DFT results

[r2SCAN] Bi2In2S3O3 (P1): static dielectric constant = 23.0
[SOGGA] Ti2Cr (Cmcm), under biaxial strain of -0.5% in the (001) plane: volume = 14.4 Å³/atom
[PBEsol] Ba2YAg5S6 (C2/m), under biaxial strain of +0.5% in the (010) plane: longest distance from S to its first shell of neighbours = 3.242 Å, strain normal to the (010) plane = -0.413 %
[TM] Ta4C3O (Pm-3m): volume = 11.0 Å³/atom
[RPA@r2SCAN] NaAlS2 (R3m): formation energy = -1.53 eV/atom
[rVV10+SOC] SrAsH (P21/m), under biaxial strain of -1.6% in the (010) plane: energy relative to the unstrained cell = 2.513 meV/atom, mean in-plane stress, positive in tension = -1.153 GPa
[LDA+SOC] V2Pb (I4/mmm), on the lattice of Ta2Pb: density of states within about 0.2 eV of the Fermi level = 0.915 states/eV per atom, mean Fermi velocity = 2.486 10⁵ m/s
[DD-r2SCANH] NaICl2 (P63/mmc): calculated smallest direct gap = 3.828 eV